monoclinic HfO2 (P21/c), N on O's site, on the O site with 3 Hf neighbours at a mean 2.08 Å, net spin 0 μB at charge +5 and 1 μB at charge +4; DD-r²SCAN (remark: it has rearranged away from the named sites; an unsure charge correction); offset ΔQ of the potential energy curve minima for charge states +5 and +4 2.80 amu^½ Å; largest atomic displacement between the +5 and +4 charge states 0.24 Å